Compound; Symmetry; Case; Method; Remark; Formation energy E_f [eV]; measured
triclinic CaFeP₂O₇; #2; neutral calcium-on-iron antisite, pure-element reservoirs, 44-atom supercell; DFT-r2SCAN; doubtful: it includes the strain energy of another functional's geometry; -4.80; -
fluorite-type cobalt disilicide; -; neutral silicon vacancy, silicon-rich, 48 atoms/cell; DFT-PBE; -; 2.23; -
triclinic InGa₂Al₃As₂P₄; #1; neutral aluminum vacancy (site 3 of 3), pure-element reservoirs, 36-atom supercell; DFT-PBEsol; -; 4.33; -
Ga2AlAs3; P21; neutral Ga vacancy (site 1 of 2), 24-atom cell, from the pure elements; PET-OMAD-S+D3(BJ) (machine-learned potential); -; 3.32; -
rhombohedral Co₃Sn₂S₂; #166; neutral cobalt-on-tin antisite (6-fold site), pure-element reservoirs, 28-atom supercell; DFT-PBE; doubtful: it includes the strain energy of another functional's geometry; 1.99; -
Sb4SSe3I4; Pm; neutral Se vacancy (site 2 of 3), 24-atom cell, from the pure elements; SevenNet-0+D3(BJ) (machine-learned potential); -; 1.23; -
trigonal ordered MoSe₀.₅Te₁.₅; #156; neutral selenium vacancy, pure-element reservoirs, 24-atom supercell; MACE-MPA-0 (machine-learned potential); doubtful: it includes the strain energy of another functional's geometry; 2.84; -
trigonal PtSSe; #156; neutral fluorine at an interstitial site, pure-element reservoirs, 24-atom supercell; PBE+D3(BJ); -; -1.01; -
Ge7Si; Amm2; neutral Ge-on-Si antisite, 32-atom cell, Ge-rich; LAK; doubtful: it includes the strain energy of another functional's geometry; 0.22; -
rhombohedral In₂CS; #160; neutral carbon vacancy, pure-element reservoirs, 28-atom supercell; WC; doubtful: it includes the strain energy of another functional's geometry; -0.78; -
trigonal PtSeTe; #156; neutral selenium vacancy, pure-element reservoirs, 27-atom supercell; PET-OMat-S (machine-learned potential); -; 1.62; -
trigonal Te; P3221; neutral Te vacancy, 27-atom cell, from the pure elements; SevenNet-l3i5+D3(BJ) (machine-learned potential); doubtful: it relaxed to a cell whose proportions differ from the given one's by over 8%; 0.37; Te (P3121): vacancy formation energy 0.8 eV (single crystal, approximate, from quenched-in acceptor concentration attributed to vacancies, quenching)